Simulation summary

Formula  Space group  System  Functional  Result
Bi2MgO5  Pbca  point defect Mo_Bi  the study of a defect (r2SCAN, against HSE06's band edges)  defect formation energy at mid-gap under the most favorable growth conditions 0.22 eV
LuBiO4  P4/nbm  point defect S_i  the study of a defect (r2SCAN, against HSE06's band edges)  defect formation energy at mid-gap under the most favorable growth conditions 1.48 eV; midgap interstitial formation energy E_form relative to the elemental phase -4.84 eV
protoenstatite (MgSiO3)  -  point defect N_i  the study of a defect (r2SCAN, against HSE06's band edges)  defect formation energy at mid-gap under the most favorable growth conditions 5.85 eV; midgap interstitial formation energy E_form relative to the elemental phase 4.82 eV
orthorhombic perovskite CaTiO3  -  point defect Ni_i  the study of a defect (r2SCAN, against HSE06's band edges)  defect formation energy at mid-gap under the most favorable growth conditions 1.26 eV; midgap interstitial formation energy E_form relative to the elemental phase 1.26 eV
Ga2SnO4  Ama2  interstitial As  the study of a defect (r2SCAN, against HSE06's band edges)  defect formation energy at mid-gap under the most favorable growth conditions 2.60 eV; midgap interstitial formation energy E_form relative to the elemental phase 2.45 eV
In4As3P  Pmm2  point defect Ar_i  the study of a defect (r2SCAN+rVV10, against HSE06's band edges)  defect formation energy at mid-gap under the most favorable growth conditions 3.15 eV; midgap interstitial formation energy E_form relative to the elemental phase 3.15 eV
CdZn2Se3  Cc  point defect Na_Cd  the study of a defect (r2SCAN+rVV10, against HSE06's band edges)  defect formation energy at mid-gap under the most favorable growth conditions 0.50 eV; defect formation energy at mid-gap on the lowest-energy site under the most favorable growth conditions 0.50 eV
Ca6Si2O  P21/c  point defect Cu_i  the study of a defect (r2SCAN, against HSE06's band edges)  defect formation energy at mid-gap under the most favorable growth conditions 0.99 eV; midgap interstitial formation energy E_form relative to the elemental phase 0.74 eV
PdSiSe3  C2/m  point defect P_i  the study of a defect (r2SCAN+rVV10, against HSE06's band edges)  defect formation energy at mid-gap under the most favorable growth conditions 2.50 eV; midgap interstitial formation energy E_form relative to the elemental phase 1.95 eV
K2SnSe2  P21/c  point defect Na_Sn  the study of a defect (r2SCAN+rVV10, against HSE06's band edges, with one trapped carrier's self-interaction removed)  defect formation energy at mid-gap under the most favorable growth conditions 0.58 eV; defect formation energy at mid-gap on the lowest-energy site under the most favorable growth conditions 0.58 eV
monoclinic AlNbO4  C2/m  Cu on Al's site  the study of a defect (r2SCAN, against HSE06's band edges)  defect formation energy at mid-gap under the most favorable growth conditions 1.19 eV
Ga4SnSb2Se  I-42m  point defect Be_Ga  the study of a defect (r2SCAN+rVV10, against HSE06's band edges)  defect formation energy at mid-gap under the most favorable growth conditions 1.02 eV
AgZn3InS5  P1  point defect Cl_i  the study of a defect (r2SCAN, against HSE06's band edges)  defect formation energy at mid-gap under the most favorable growth conditions 2.37 eV; midgap interstitial formation energy E_form relative to the elemental phase 1.17 eV
SrHgSiSe4  Ama2  point defect As_Se  the study of a defect (r2SCAN+rVV10, against HSE06's band edges, with one trapped carrier's self-interaction removed)  defect formation energy at mid-gap under the most favorable growth conditions 0.72 eV
β-Ga2O3  C2/m  point defect Pd_Ga  the study of a defect (r2SCAN, against HSE06's band edges)  defect formation energy at mid-gap under the most favorable growth conditions 0.71 eV
olivine Mg2GeO4  -  point defect In_Ge  the study of a defect (r2SCAN, against HSE06's band edges, with one trapped carrier's self-interaction removed)  defect formation energy at mid-gap under the most favorable growth conditions 2.38 eV
Lu2Ge2O7  C2/m  Na on Lu's site  the study of a defect (r2SCAN, against HSE06's band edges, with one trapped carrier's self-interaction removed)  defect formation energy at mid-gap under the most favorable growth conditions 1.40 eV
Sn3O4  P21/c  As on Sn's site  the study of a defect (r2SCAN+rVV10, against HSE06's band edges)  defect formation energy at mid-gap under the most favorable growth conditions 1.24 eV
Mg2CdSeS2  Cmc21  point defect Al_i  the study of a defect (r2SCAN+rVV10, against HSE06's band edges)  defect formation energy at mid-gap under the most favorable growth conditions 2.43 eV; midgap interstitial formation energy E_form relative to the elemental phase 2.00 eV
Be5Te3Se2  C2  point defect Li_Be  the study of a defect (r2SCAN, against HSE06's band edges, with one trapped carrier's self-interaction removed)  defect formation energy at mid-gap under the most favorable growth conditions 0.10 eV
Ag2HgSiTe4  I-42m  point defect Rh_Ag  the study of a defect (r2SCAN+rVV10, against HSE06's band edges)  defect formation energy at mid-gap under the most favorable growth conditions 2.29 eV
PdGeS3  C2/m  point defect P_S  the study of a defect (r2SCAN+rVV10, against HSE06's band edges)  defect formation energy at mid-gap under the most favorable growth conditions 1.59 eV
Mg2Cd3TeS4  I-4m2  point defect Na_Cd  the study of a defect (r2SCAN+rVV10, against HSE06's band edges, with one trapped carrier's self-interaction removed)  defect formation energy at mid-gap under the most favorable growth conditions 0.39 eV
Al2SnO5  Cmcm  point defect Fe_i  the study of a defect (r2SCAN, against HSE06's band edges)  defect formation energy at mid-gap under the most favorable growth conditions 0.38 eV; midgap interstitial formation energy E_form relative to the elemental phase 0.30 eV
TaNbO5  Pnma  point defect Cu_i  the study of a defect (r2SCAN, against HSE06's band edges)  defect formation energy at mid-gap under the most favorable growth conditions -0.69 eV; midgap interstitial formation energy E_form relative to the elemental phase -0.69 eV
β-SiB3  -  point defect H_i  the study of a defect (r2SCAN, against HSE06's band edges)  defect formation energy at mid-gap under the most favorable growth conditions 1.41 eV
HfZrO4  P-4m2  point defect Mg_Hf  the study of a defect (r2SCAN, against HSE06's band edges)  defect formation energy at mid-gap under the most favorable growth conditions -0.21 eV
Zr3TiO8  I-42m  point defect Sc_Zr  the study of a defect (r2SCAN, against HSE06's band edges, with one trapped carrier's self-interaction removed)  defect formation energy at mid-gap under the most favorable growth conditions 0.05 eV
In6MoO12  R-3  point defect Ni_In  the study of a defect (r2SCAN, against HSE06's band edges)  defect formation energy at mid-gap under the most favorable growth conditions 0.98 eV
monoclinic Y2MoO6  -  point defect O_i  the study of a defect (r2SCAN, against HSE06's band edges)  defect formation energy at mid-gap under the most favorable growth conditions 2.45 eV; midgap interstitial formation energy E_form relative to the elemental phase 1.35 eV
MgAs2  I4122  point defect Cu_As  the study of a defect (r2SCAN, against HSE06's band edges)  defect formation energy at mid-gap under the most favorable growth conditions 1.68 eV
GaAl7O12  R-3  point defect Na_Ga  the study of a defect (r2SCAN, against HSE06's band edges, with one trapped carrier's self-interaction removed)  defect formation energy at mid-gap under the most favorable growth conditions 0.82 eV